formula & system & method & remark & trap energy ET − EV for the +3/+1 transition, with respect to the a-In2O3 valence band [eV] \\
\hline
Ge substituting for In near the a-HfO2/a-In2O3 interface & within non-crystalline In2O3, 3.1 Å from interface no. 1 & r2SCAN meta-GGA & one site in one model; the glass itself may hold the carrier; includes a wider rearrangement of the stack; the same calculation in HSE06 missed its lab check & 0.62 \\